DFT results

At the r2SCAN+rVV10 level, a surface Mg atom (bonded to 5 O, and to O of the adsorbate; 0.1 Å above the adsorbate-free surface's top heavy atom) beside intact adsorbed iPrOH on MgO(100) (clean surface) (surface concentration Γ = 0.71 nm⁻²) shows a minimum Mg–O bond length of 2.07 Å, a longest Mg–O bond length of 2.20 Å and a bond length between surface Mg and adsorbate O of 2.18 Å.